compound & symmetry & case & theory & remark & result \\
\hline
(100) monoclinic Sn2CdO3 surface & No. 12 & 9.1 Å film & vdW-DF-C09 & - & electron affinity (EA) 2.9 eV \\
CrSnO4 & Cmmm & (100) surface, 9.8 Å film & PBEsol+U & doubtful: it includes the strain energy of another functional's geometry & surface energy 1.3 J m⁻² \\